{"compound": "antiperovskite Mn₃PtN", "space_group": "Pm-3m, cubic", "system": "on the lattice of Mn3CuN", "method": "r2SCAN", "remark": "without LO-TO splitting", "top optical phonon [cm⁻¹]": 624}
{"compound": "SrPbSO₆", "space_group": "P312, trigonal", "method": "PBEsol", "remark": "without LO-TO splitting", "top optical phonon [cm⁻¹]": 694}
{"compound": "V₅Fe", "space_group": "P4/mmm, tetragonal", "method": "PBEsol", "lowest optical phonon at the zone centre (negative if imaginary) [cm⁻¹]": 112.6}
{"compound": "SnGe3C2", "space_group": "Cm", "system": "at 4 GPa", "method": "PBEsol+SOC", "remark": "doubtful", "density of states within about 0.2 eV of the Fermi level [states/eV per atom]": 0.274}
{"compound": "Nb3AuN", "space_group": "Pm-3m", "method": "r2SCAN", "energy of formation [eV per atom]": -0.62}
{"compound": "RbIBr", "space_group": "C2/m, monoclinic", "method": "N12", "remark": "doubtful", "hole mass (harmonic mean over directions) [m_e]": 2.784}
{"compound": "ZnSbP", "space_group": "I2₁2₁2₁, orthorhombic", "system": "on the lattice of ZnAsP", "method": "PBEsol", "lowest optical phonon at the zone centre (negative if imaginary) [cm⁻¹]": 56.44}
{"compound": "In₃Ga₃Sb₂P₄", "space_group": "Cm, monoclinic", "system": "-1.6% biaxial strain in the (001) plane", "method": "r2SCAN", "longest distance from Sb to its first shell of neighbours [Å]": 2.811, "strain normal to the (001) plane [%]": 1.235}